{"formula": "BaZrF6", "sg": "Fm-3m", "case": "on the lattice of SrZrF6", "xc": "HSE06 hybrid DFT", "mean distance to the nearest neighbour [Å]": 2.041, "mean distance from the Ba site to its 6 nearest neighbours [Å]": 2.457}
{"formula": "Al1 O6 Sc1 Zn3", "sg": "#160", "xc": "DSH", "calculated band gap [eV]": 5.39}
{"formula": "Rh1 W3", "sg": "#225", "xc": "GGA-PBEsol", "lowest optical phonon at the zone centre (negative if imaginary) [cm⁻¹]": -45.77}
{"formula": "L12 NbIr3", "case": "uniaxially strained by +1% along [110]", "xc": "r2SCAN meta-GGA", "density [g/cm³]": 18.65, "mean distance to the nearest neighbour [Å]": 2.755, "shortest distance from Ir to its first shell of neighbours [Å]": 2.755, "longest distance from Ir to its first shell of neighbours [Å]": 2.785, "mean transverse strain [%]": -0.219, "expt.": "unstrained NbIr3 (L12, Pm-3m): density = 18.8 g/cm³"}
{"formula": "C1 Nb1 V1", "sg": "#129", "xc": "HISS", "calculated band gap [eV]": 0.00}
{"formula": "Al2 In4 N5 Sb1", "sg": "#156", "xc": "r2SCAN meta-GGA", "energy of formation [eV per atom]": -0.23}
{"formula": "Au2 Ga1 Sn1 Sr1", "sg": "#119", "xc": "PET-MAD-S 1.6 (machine-learned potential)", "elastic constant C44 [GPa]": 21.54, "Poisson's ratio (Hill average)": 0.384, "longitudinal speed of sound in a polycrystal [km/s]": 3.096, "transverse speed of sound in a polycrystal [km/s]": 1.343, "elastic Debye temperature [K]": 157.5}
{"formula": "MoPt2", "sg": "Immm", "case": "-3% uniaxial strain along [010]", "xc": "MEAM (force field)", "remark": "without LO-TO splitting", "top optical phonon [cm⁻¹]": 224}
{"formula": "tetragonal PbTiO3", "sg": "P4mm", "case": "+2% uniaxial strain along [100], other dimensions held", "xc": "GW (G0W0@PBEsol)", "calculated band gap [eV]": 3.79}
{"formula": "Ag2B", "sg": "Pnnm", "xc": "GGA-PBEsol", "lowest optical phonon at the zone centre (negative if imaginary) [cm⁻¹]": -96.70}
{"formula": "Al5 Ir4 Rh1", "sg": "#123", "xc": "PET-OMat-S (machine-learned potential)", "shear modulus (Hill average) [GPa]": 102.3, "Young's modulus (Hill average) [GPa]": 265.8, "elastic constant C11 [GPa]": 326.6, "elastic constant C12 [GPa]": 166.2, "elastic constant C13 [GPa]": 169.1, "elastic constant C33 [GPa]": 318.2}
{"formula": "Sr2TaNO3", "sg": "Cmcm", "case": "-2.4% biaxial strain in the (010) plane", "xc": "r2SCAN meta-GGA", "remark": "doubtful", "static permittivity": 61.2}
{"formula": "O6 Pb1 Sc2 Zr1", "sg": "#146", "xc": "SevenNet-0 (machine-learned potential)", "lowest optical phonon at the zone centre (negative if imaginary) [cm⁻¹]": 79.85}
{"formula": "Au3 P1 S4", "sg": "#215", "xc": "GGA-PBEsol", "energy of formation [eV per atom]": 0.05}
{"formula": "In1 Te2 Tl1", "sg": "#119", "xc": "r2SCAN meta-GGA", "energy of formation [eV per atom]": -0.43}
{"formula": "Ag4 As2 Ba1 P2 Sr3", "sg": "#8", "xc": "PET-OMat-S (machine-learned potential)", "shear modulus (Hill average) [GPa]": 30.49, "Young's modulus (Hill average) [GPa]": 76.32, "highest zone-centre vibration of the computed cell [cm⁻¹]": 254.8, "energy of mixing from Sr2Ag2PAs and Ba2Ag2PAs in the P-6m2 structure [meV/atom]": 3.707, "Poisson's ratio (Hill average)": 0.251, "longitudinal speed of sound in a polycrystal [km/s]": 4.022}
{"formula": "Cd1 Hf10 Zn1", "sg": "#139", "xc": "GGA-PBEsol", "bulk modulus [GPa]": 108}
{"formula": "As1 B5 N2 P2", "sg": "#119", "xc": "BEEF-vdW", "mean electron mass [electron masses]": 0.31}
{"formula": "Cd1 Mg2 Se4 Zn1", "sg": "#8", "case": "under biaxial strain of -0.8% in the (001) plane", "xc": "r2SCAN meta-GGA", "remark": "without LO-TO splitting", "top optical phonon [cm⁻¹]": 303}
{"formula": "Zr3PdAl3Si2", "sg": "P-62m", "xc": "HSE06 hybrid DFT", "energy of formation [eV per atom]": -0.82}
{"formula": "B1 Mg1 N2 Na1", "sg": "#119", "xc": "PET-OMAD-S (machine-learned potential)", "lowest optical phonon at the zone centre (negative if imaginary) [cm⁻¹]": 164.6, "mean lattice thermal conductivity at 300 K [W/(m K)]": 7.389, "lattice thermal conductivity across the c axis at 300 K [W/(m K)]": 8.910, "lattice thermal conductivity along the c axis at 300 K [W/(m K)]": 4.346, "mean lattice thermal conductivity at 300 K with a single isotope of each element [W/(m K)]": 7.432}
{"formula": "CaB2SiS6", "sg": "P1", "xc": "vdW-DF3-opt1", "volume [Å³ per atom]": 17.7}
{"formula": "Ag2 Hf1 Li1 Na1 S4", "sg": "#111", "case": "under biaxial strain of +1% in the (001) plane", "xc": "PET-OMat-S (machine-learned potential)", "energy relative to the unstrained cell [meV/atom]": 1.058, "mean in-plane stress, positive in tension [GPa]": 0.655}
{"formula": "Hf3 Se1 Te2", "sg": "#155", "xc": "HSE06 hybrid DFT", "calculated band gap [eV]": 0.00}
{"formula": "Ga1 N1 Ti2", "sg": "#160", "xc": "SevenNet-l3i5 (machine-learned potential)", "lowest optical phonon at the zone centre (negative if imaginary) [cm⁻¹]": 104.2}
{"formula": "fluorite-type PtSn2", "sg": "#225", "case": "under biaxial strain of -1.2% in the (110) plane", "xc": "optB88-vdW", "density of states within about 0.2 eV of the Fermi level [states/eV per atom]": 0.384, "mean Fermi velocity [10⁵ m/s]": 8.651, "energy relative to the unstrained cell [meV/atom]": 2.443, "mean in-plane stress, positive in tension [GPa]": -1.338}
{"formula": "Ag2 Br4 Ga1 I4 In1", "sg": "#1", "xc": "GGA-PBEsol", "mean electronic relative permittivity": 4.165, "long-wavelength refractive index (mean over directions)": 2.041}
{"formula": "Pb1 S4 Zn3", "sg": "#215", "xc": "GGA-PBEsol", "hole mass (harmonic mean over directions) [m_e]": 0.817}
{"formula": "C3 Ge4 Sn5", "sg": "#8", "xc": "r2SCAN+SOC", "remark": "doubtful: it includes the strain energy of another functional's geometry", "energy of formation [eV per atom]": 0.52}
{"formula": "SrCaAu2Ga2", "sg": "P-3m1", "xc": "SevenNet-0 (machine-learned potential)", "bulk modulus [GPa]": 47}
{"formula": "Sn1 Ti1", "sg": "#194", "case": "constrained to the TiGe lattice", "xc": "GGA-PBEsol", "remark": "without LO-TO splitting", "top optical phonon [cm⁻¹]": 372}
{"formula": "half-Heusler MgPtSb", "xc": "GGA-PBEsol", "volume [Å³ per atom]": 20.6}